Within DFT-HSE06, PaCl3 in Cmcm is found to have a calculated min. direct gap of 1.38 eV.
Within DFT-HSE06, Ac2MgZrO6 in P21/c is found to have a calculated min. direct gap of 6.15 eV, a calculated band-gap energy (incl. SOC) of 6.08 eV and a calculated direct band gap with SOC of 6.10 eV.